Calculated properties

compound & symmetry & functional & average Hf-site bond length (first coordination sphere) [Å] \\
\hline
monoclinic Hf₃Nb₂C₄ & C2/m, no. 12 & DFT-r2SCAN & 2.301 \\
monoclinic Hf₃Ni₄Zn₂ & C2/m, no. 12 & DFT-r2SCAN & 2.831 \\
monoclinic Hf₅TeS₃ & Cm, no. 8 & DFT-r2SCAN & 2.819 \\